Calculated properties

Crystal, Symmetry, System, Method, Remark, Result
Mo(110)-(2×1) with 0.5 ML of O in threefold hollow sites, -, "F atom (bonded to C, and to Mo of the surface; one of 3 alike) of intact adsorbed hexafluorobutadiene, coverage = 0.89/nm2", r²SCAN on r²SCAN+rVV10 geometries, a bond of the surface opens, "Bader charge of F (ground state) -0.65 e; Bader charge of F (with the core hole, counting its charge) 0.01 e; adsorbate's gain of Bader electrons with the core hole (which overstates the charge transfer) 0.52; range of the initial-state F 1s shifts over the like atoms (highest less lowest) 0.23 eV"
monoclinic hafnia, "P2_1/c, No. 14", "nearest-neighbor F_i–H_i pair, charge 0, atom: F with 3 Hf at 2.11 to 2.46 Å and 6 O at 2.24 to 2.57 Å, part of the defect", DFT-r2SCAN, -, Bader charge of F (ground state) -0.79 e
clean C54 TiSi2(001) surface, -, "F atom (bonded to Si of the surface) of reacted NF3 (split into N (on Si and Ti), F (on Si) and 2 × F (on Ti)), coverage = 0.64/nm2", r²SCAN on r²SCAN+rVV10 geometries, "the thin slab distorts; the surface is metastable, as it has a lower form; other products may be lower", "Bader charge of F (ground state) -0.85 e; Bader charge of F (with the core hole, counting its charge) -0.06 e; adsorbate's gain of Bader electrons with the core hole (which overstates the charge transfer) 0.31"
clean amorphous InGaZnO4, -, "F atom (bonded to Si, and to Ga of the surface) of intact adsorbed SiF4, coverage = 0.86/nm2", r²SCAN on r²SCAN+rVV10 geometries, "one small patch, and a learned potential made the glass", "Bader charge of F (ground state) -0.82 e; Bader charge of F (with the core hole, counting its charge) -0.04 e; adsorbate's gain of Bader electrons with the core hole (which overstates the charge transfer) 0.19"
clean Cu(111), -, "F atom (bonded to C; one of 4 alike) of intact adsorbed C2F4, coverage = 1.14/nm2", r²SCAN on r²SCAN+rVV10 geometries, -, "Bader charge of F (ground state) -0.66 e; Bader charge of F (with the core hole, counting its charge) 0.03 e; adsorbate's gain of Bader electrons with the core hole (which overstates the charge transfer) 0.64; range of the initial-state F 1s shifts over the like atoms (highest less lowest) 0.30 eV"
single F atom inserted into amorphous Ti35Al15N50, -, "in one cell, at the most stable site, with nearby atoms Al 1.82, Al 1.97, Ti 2.27 Å away", DFT-r2SCAN, a learned potential made the glass, Bader charge of F -0.94 e; rough partial volume of F -0.5 Å³; largest displacement of a host atom (one of N) 0.20 Å
"Si(110), with one H on each top Si atom", -, "F atom (in CHF2; bonded to C; one of 2 alike) of reacted CF2 (turned into CHF2 (with H from the slab, on Si)), coverage 0.80 per nm²", r²SCAN on r²SCAN+rVV10 geometries, other products may be lower, "Bader charge of F (ground state) -0.67 e; Bader charge of F (with the core hole, counting its charge) 0.05 e; adsorbate's gain of Bader electrons with the core hole (which overstates the charge transfer) 0.25"
α-quartz silica, "P3_221, No. 154", "nearest-neighbor F_O–Mg_Si pair, charge -1, atom: F with 1 Si at 1.61 Å and 1 Mg at 2.04 Å, part of the defect", DFT-r2SCAN, -, Bader charge of F (ground state) -0.86 e
wurtzite gallium nitride, "P6_3mc, No. 186", "nearest-neighbor Al_Ga–F_N pair, charge +2, atom: F with 1 Al at 1.88 Å and 3 Ga at 2.31 to 2.41 Å, part of the defect", DFT-r2SCAN, -, Bader charge of F (ground state) -0.89 e
amorphous Al2O3 with 7.2 F per nm², -, "surface F atom (bonded to 2 Al; 0.1 Å above the adsorbate-free surface's top heavy atom) beside intact adsorbed WF6, coverage 0.90 per nm²", r²SCAN on r²SCAN+rVV10 geometries, "one small patch, and a learned potential made the glass; the surface is metastable, as it has a lower form; a bond of the surface opens", "Bader charge of F (ground state) -0.86 e; Bader charge of F (with the core hole, counting its charge) -0.03 e"
RuSi, Pm-3m, "F trapped at a vacancy of Ru, F next to 3 Si and 1 Ru", DFT-r2SCAN, -, Bader charge of F -0.91 e; Bader volume of F 9.0 Å³
bare Ir(111), -, "F atom (bonded to Mo; F-Mo 1.86 Å) of intact adsorbed MoF6, coverage 0.98 per nm²", r²SCAN on r²SCAN+rVV10 geometries, "partly dissociated, with a bond stretched by over 18%", Bader charge of F (ground state) -0.54 e
bare TiN (100) substrate, -, "F atom (bonded to Ti of the surface; one of 2 alike) of reacted XeF2 (split into Xe (on Ti) and 2 × F (on Ti)), coverage = 0.86/nm2", r²SCAN on r²SCAN+rVV10 geometries, other products may be lower, "Bader charge of F (ground state) -0.69 e; Bader charge of F (with the core hole, counting its charge) -0.01 e; adsorbate's gain of Bader electrons with the core hole (which overstates the charge transfer) 0.35"
clean W(110), -, "F atom (bonded to W of the surface; one of 2 alike) of reacted SF6 (split into FS (on W) and 5 × F (on W)), coverage = 0.88/nm2", r²SCAN on r²SCAN+rVV10 geometries, other products may be lower, "Bader charge of F (ground state) -0.65 e; Bader charge of F (with the core hole, counting its charge) -0.02 e; adsorbate's gain of Bader electrons with the core hole (which overstates the charge transfer) 0.43"
single F atom inserted into amorphous WN, -, "in one cell, at the most stable site, with nearby atoms W 2.15, W 2.15, W 2.26, N 2.39, N 2.41, N 2.41 Å away", DFT-r2SCAN, a learned potential made the glass, Bader charge of F -0.76 e; rough partial volume of F 5.8 Å³; largest displacement of a host atom (one of N) 0.26 Å
cubic calcium fluoride, -, "nearest-neighbor V_F–H_i pair, charge 0, atom: F with 4 Ca at 2.35 to 2.36 Å, 2.7 Å from the defect", DFT-r2SCAN, the H fills the vacancy, Bader charge of F (ground state) -0.85 e; change in the Bader charge of F (from the perfect crystal) 0.00 e